{"formula": "CH₄ adsorbed on a bare IrO₂(110) slab", "case": "molecularly adsorbed at 0.83 per nm²", "xc": "vdW-DF2", "remark": "the thin slab distorts", "shortest H-Ir bond length between adsorbate and surface [Å]": 2.00}
{"formula": "adsorbed H atom on CH₃C-precovered Ir(111), CH₃C precoverage 5.0 × 10¹⁴ cm⁻²", "case": "in-plane cell area 1.61 nm²", "xc": "rev-vdW-DF2", "minimum adsorbate–surface H–Ir distance [Å]": 1.60}